Computed values

* orthorhombic C2Cl4N3As (Cmcm): rVV10 (remark: doubtful) harmonic average of the effective mass of holes over crystal directions 1.733 m_e
* C14H12F4I2N2 (P21/c): r2SCAN-L harmonic average of the effective mass of holes over crystal directions 3.787 m_e